Computed values

Within r2SCAN+D3(BJ)-ATM, the (110) face of KO (potassium peroxide) in Cmce (4.8 Å film) is found to have a computed direct band gap of 1.758 eV.
the Sr₄BiTe₂Br (100) surface in I4/mmm (9.9 Å film) was studied in HISS+SOC, where its computed direct band gap equals 1.431 eV.
Within HSE06, the KHSe₃ (100) surface in P1̄ (18.9 Å film) is found to have a computed direct band gap of 1.923 eV.
the AgBi₂S₃F (010) surface in P2₁/m (7.9 Å film) was studied in r²SCAN, where its computed direct band gap equals 1.512 eV.
A 2D form of Ga₄Se₃S in C2/m (1 layer) was studied in LDA, where its computed direct band gap equals 2.032 eV.
A (112̄0)-oriented slab of Ti₂O₃ (titanium(III) oxide) (about 8 Å thick) was studied in HSEsol (remark: doubtful), where its computed direct band gap equals 0.456 eV.
Within r²SCAN, the TlZnCl₃ (001) surface in C2/m (14.6 Å film) is found to have a computed direct band gap of 4.525 eV.
Measurements on CdSn3Te4 (rock salt, Fm-3m) find an optical gap of 0.8 eV (film, 298 K, direct, approximate, optical transmission). Within HISS, the CdSn₃Te₄ (110) surface in P4/mmm (6.2 Å film) (remark: doubtful) is found to have a computed direct band gap of 0.836 eV.
Within HSE06, the Ga₂Al₃As₅ (010) surface in Cm (6.0 Å film) is found to have a computed direct band gap of 1.317 eV.
Within PBEsol, the MgBeCd₂Te₄ (010) surface in Cm (4.4 Å film) is found to have a computed direct band gap of 2.410 eV.
TlSbO₄ in Cmmm was studied in HSE03, where its computed direct band gap equals 0.873 eV.
Within HSE06+D3, Hf4ZrSe10 in C2/m is found to have a computed direct band gap of 1.560 eV.